First-principles data

## H_i near the interface of nitrided SiO2 with polar-face 4H-SiC, 3.5 Å into the a-SiO2 film from interface 1 (Si-polar 4H-SiC(0001) in contact with nitrided SiO2), 1-fold O-coordinated at charge +1, 1-fold Si-coordinated at charge -1
hybrid DFT (HSE06) results
remark: one site in one model; its depth differs with its charge; this method missed its lab check
Et − Ev (+1/-1), 4H-SiC: 2.33 eV
+1/-1 ionization level below the CBM of 4H-SiC: 0.81 eV
Et − Ev (+1/-1), a-SiO2: 4.86 eV
depth of the (+1/-1) defect level below the conduction band edge of amorphous SiO2: 2.62 eV